NTiZnZr (space group P2/m) was studied in HISS, where its density of states within about 0.4 eV of the Fermi level equals 0.345 states/eV per atom and its highest zone-centre vibration of the computed cell equals 625.8 cm⁻¹.
NiPd₂Pt₃Sb₆ (space group R3̄) was studied in r2SCAN, where its density of states within about 0.4 eV of the Fermi level equals 0.487 states/eV per atom, its highest zone-centre vibration of the computed cell equals 200.6 cm⁻¹ and its energy of mixing from NiPtSb2 and PdPtSb2 in the P-3m1 structure equals 12.58 meV/atom.
Within rMS-RPBEl, GePb₉Sn₂ (space group P3m1) is found to have a density of states within about 0.4 eV of the Fermi level of 0.350 states/eV per atom.
CuSn (space group P2/m) was studied in PBEsol, where its density of states within about 0.4 eV of the Fermi level equals 0.405 states/eV per atom.
Within r2SCAN, C₂SiTi₂W (space group P3m1) is found to have a density of states within about 0.4 eV of the Fermi level of 0.375 states/eV per atom.
Li₂NaS₇Se₂ (space group Imm2) was studied in HSE06, where its density of states within about 0.4 eV of the Fermi level equals 0.128 states/eV per atom.
AlInZn (space group P4/nmm) was studied in HSE06 (remark: doubtful), where its density of states within about 0.4 eV of the Fermi level equals 0.290 states/eV per atom.
Ni₃RhZr₈ (space group P422) was studied in PBEsol, where its density of states within about 0.4 eV of the Fermi level equals 1.125 states/eV per atom, its shear modulus (Hill average) equals 24.94 GPa, its Young's modulus (Hill average) equals 70.43 GPa, its highest zone-centre vibration of the computed cell equals 233.2 cm⁻¹, its energy of mixing from RhZr2 and NiZr2 in the I4/mcm structure equals -4.519 meV/atom and its Poisson's ratio (Hill average) equals 0.412.
Within AM05, Hf₅Sc (space group P6̄2m) is found to have a density of states within about 0.4 eV of the Fermi level of 0.878 states/eV per atom.
Within HSE06, Mg3PtPd2 (space group P4/mmm) is found to have a density of states within about 0.4 eV of the Fermi level of 0.216 states/eV per atom.
HfKTe₂ (space group R3m) was studied in r2SCAN, where its density of states within about 0.4 eV of the Fermi level equals 0.483 states/eV per atom and its highest zone-centre vibration of the computed cell equals 177.2 cm⁻¹.
Within PBEsol, CrCu₂NSc (space group P4/mmm) is found to have a density of states within about 0.4 eV of the Fermi level of 0.823 states/eV per atom and a spin polarisation near the Fermi level of -6.55 %.
Within HSE06, HfSi₂Ta₃ (space group Fmm2) is found to have a density of states within about 0.4 eV of the Fermi level of 0.428 states/eV per atom.
Within LDA, Hf6Te3Se (space group Amm2) is found to have a density of states within about 0.4 eV of the Fermi level of 0.547 states/eV per atom.
AgZnZr (space group P6̄m2) was studied in optB88-vdW, where its density of states within about 0.4 eV of the Fermi level equals 0.560 states/eV per atom.
Within HSE06, Y3Sc5O4 (space group C2) is found to have a density of states within about 0.4 eV of the Fermi level of 0.404 states/eV per atom and an energy of mixing from Sc2O and Y2O in the I41/amd structure of 47.66 meV/atom.